DFT results

## orthorhombic nickel trialuminide (Pmmm), (010) in-plane biaxial strain of -1.6%
v2-sregTM results
DOS within ~0.2 eV of EF: 0.413 states/eV per atom
average electron speed at the Fermi level: 7.103 10⁵ m/s

## orthorhombic GaSc2N3 (Cmcm), (100) in-plane biaxial strain of +1.5%
DFT-r2SCAN results
cell length a: 3.497 Å
lattice constant b: 19.29 Å
c: 4.570 Å
crystallographic density Dx: 4.346 g/cm3
mean nearest-neighbour (NN) spacing: 2.034 Å
shortest Ga–neighbor distance in the first coordination shell: 1.931 Å

## tetragonal CaCoPtSi2 (I-4m2)
DFT-HSE06 results
computed band-gap energy: 0.0 eV

## Al4SSe5 (C2/m)
PET-OMAD-S (machine-learned potential) results
arithmetic mean of the Voigt and Reuss shear moduli: 33.40 GPa
VRH Young's modulus: 83.21 GPa
polycrystalline Poisson's ratio ν (Hill average): 0.246
polycrystalline longitudinal sound velocity: 4.757 km/s
transverse acoustic velocity vT in polycrystalline form: 2.761 km/s
elastic-constant Debye temperature TD: 334.5 K

## trigonal PbGeSeO6 (P312)
DFT-PBEsol results
static dielectric constant ε0: 19

## cubic Nb7Ru (Im-3m)
HISS results
lowest ω_opt(Γ) (< 0 if imaginary): 94.10 1/cm

## cubic InVF6 (Fm-3m), using the LuVF6 cell parameters
DFT-PBEsol results
remark: doubtful: the average over energy may be far from the value at the Fermi level itself, and can even change the other way
DOS within ~0.2 eV of EF: 1.013 states/eV per atom

## InGaMgO4 (R3m)
DFT-PBEsol results
average electron effective mass: 0.24 m_e